formula & space group & theory & remark & result \\
\hline
RbAgTe & P6$_3$/mmc, #194 & r²SCAN+rVV10 shifted to the HSE06 gap & - & refractive index extrapolated to infinite wavelength 2.49; high-frequency relative permittivity 6.19; refractive index n (λ = 589 nm) 2.82; static electronic birefringence 0.574; birefringence (λ = 589 nm) 0.888; photon energy hν at the 1 per micron onset of direct absorption 1.41 eV \\
TlMnCrI$_6$ & P312, #149 & r²SCAN+U+rVV10 & - & volume per atom 38 Å^3/atom \\
Nd$_4$Ni$_3$O$_8$ & I4/mmm, #139 & HSE & 4f moments left out & largest sphere-integrated Ni moment magnitude 1.43 μB \\
Lu$_2$Ti$_4$O$_{11}$ & C2/c, #15 & GW (G0W0@r²SCAN) & - & calculated energy gap 5.1 eV \\
MnNi$_4$Pt$_5$ & Pmmm, #47 & r²SCAN & - & magnetic moment on the manganese atom -3.94 μB \\
TiP$_2$S$_6$ & Fdd2, #43 & r²SCAN+rVV10 & - & c-axis hole effective mass 1.6 m0; effective hole mass parallel to a 2.0 m0; hole effective mass along b 2.4 m0 \\
Pd$_4$Au$_3$Zn & I4/mmm, #139 & r²SCAN & - & L* 82; a* value 0.00; colour coordinate b* 5; chroma (C*$_{ab}$) 5 \\
HfTiNb & C2/m & r²SCAN & - & V$_{zz}$(Hf) -10.6 ×10²¹ V/m²; EFG asymmetry parameter η at the Hf site 0.78; Hf quadrupolar coupling constant C$_Q$ (absolute value) 860 MHz; max. NQR freq. (Hf) 172 MHz; V$_{zz}$(Ti) 2.91 ×10²¹ V/m²; EFG asymmetry parameter η at the Ti site 0.43 \\